Calculations on TiAg3 (space group P63/mmc) (-2% biaxial strain in the (0001) plane) with optB88-vdW yield a net magnetic moment μ of 0.26 μB per atom.
Calculations on Pt3Rh (space group P-6m2) (at the lattice parameters of Pt3Au) with LDA yield a net magnetic moment μ of 0.00 μB per atom.
With DD-PBE0, we obtain for LiRuF6 (space group P312) ((11-20) plane strained biaxially by +3%) a net magnetic moment μ of 0.38 μB per atom.
Calculations on CdCo2O3 (space group P3m1) with AM05+U (remark: not the ground state) yield a net magnetic moment μ of 1.00 μB per atom.